DFT results

## cubic gallium antimonide, Sb antisite on the Ga site (Sb_Ga), net magnetization 1 μB (q = +1), 0 μB (q = 0)
HISS results
remark: this method missed its lab check
trap level E_t − E_v (+/0): 0.84 eV
trap depth E_c − E_t (+/0): 0.24 eV

## GaAl3P4 [P-43m], interstitial C, an ordered alloy
DD-RSH-CAM results
remark: a lower state may be missing; this method missed its lab check
trap level E_t − E_v (-/2-): 2.13 eV
trap depth E_c − E_t (-/2-): 0.33 eV

## α-Al2O3 [R-3c], Hf on Al's site next to Si on Al's site, in its lowest form at each charge
r2SCAN results
remark: not checked against measurements
trap level E_t − E_v (0/2-): 6.62 eV
pressure coefficient of ε(0/-2) − E_V: 30 meV/GPa
pressure derivative of the (0/-2) level depth below the conduction-band minimum: 19 meV/GPa

## Zr_S defect in a free-standing 2H-MoS2 monolayer
r2SCAN+rVV10+SOC results
remark: such values missed their lab check
trap level E_t − E_v (+/0): 0.11 eV
trap depth E_c − E_t (+/0): 1.62 eV
defect level ε(+1/0) with respect to the vacuum level: -6.01 eV

## beta-yttrium fluoride, substitutional Br on the F site (Br_F), Wyckoff 4c, local environment 3 × Y and 8 × F, avg. neighbor distance 2.63 Å
r2SCAN with HSE06 band edges results
remark: the host's gap may be too narrow
trap level E_t − E_v (2+/+): 2.16 eV
trap depth E_c − E_t (2+/+): 8.10 eV
trap level E_t − E_v (+/0): 2.69 eV
trap depth E_c − E_t (+/0): 7.57 eV

## ordered Ga0.75Al0.25P [#215], interstitial H (H_i), ordered phase of the alloy
r2SCAN with HSE06 band edges results
remark: a lower state may be missing
trap level E_t − E_v (+/-): 1.29 eV
trap depth E_c − E_t (+/-): 1.00 eV

## YAl3N4 [#8], substitutional Er on the Y site (Er_Y), ordered phase of the alloy
HSE06 results
remark: the host's gap may be too narrow; 4f levels left out
trap level E_t − E_v (+/0): 0.44 eV
trap depth E_c − E_t (+/0): 3.29 eV

## m-hafnium oxide, W-Si pair (W_Hf–Si_Hf), net magnetization 1 μB (q = +3), 0 μB (q = +2)
HSE06 results
remark: the same atoms are lower as another defect; the host itself traps this carrier about as well
trap level E_t − E_v (3+/2+): 0.23 eV
trap depth E_c − E_t (3+/2+): 5.49 eV

## Ge4SeS3 [P-1], interstitial Si, an ordered alloy
DD-RSH-CAM results
remark: a charge may not be stable; a lower state may be missing; this method missed its lab check
trap level E_t − E_v (4+/2+): 0.20 eV
trap depth E_c − E_t (4+/2+): 1.37 eV

## Ti on the W sublattice in 2D Janus WSSe (2H, free-standing monolayer)
dielectric-dependent range-separated hybrid r2SCAN results
remark: such values missed their lab check
trap level E_t − E_v (0/-): 1.14 eV
trap depth E_c − E_t (0/-): 1.63 eV
defect level ε(0/-1) with respect to the vacuum level: -4.98 eV
trap level E_t − E_v (-/2-): 2.10 eV
trap depth E_c − E_t (-/2-): 0.66 eV
defect level ε(-1/-2) with respect to the vacuum level: -4.01 eV

## rhombohedral bismuth telluride, interstitial O (O_i)
HSE06 results
remark: a lower state may be missing; spin-orbit coupling matters here, and is left out; a charge may not be stable; this method missed its lab check
trap level E_t − E_v (0/2-): 0.56 eV
trap depth E_c − E_t (0/2-): 0.30 eV

## Zn4SeS3 [P-43m], interstitial W, an ordered alloy
DD-RSH-CAM results
remark: a lower state may be missing; spin-orbit coupling matters here, and is left out; less sure for a partly filled d or f shell; this method missed its lab check
trap level E_t − E_v (3+/2+): 1.44 eV
trap depth E_c − E_t (3+/2+): 2.27 eV
trap level E_t − E_v (2+/+): 2.25 eV
trap depth E_c − E_t (2+/+): 1.46 eV
trap level E_t − E_v (+/-): 3.28 eV
trap depth E_c − E_t (+/-): 0.43 eV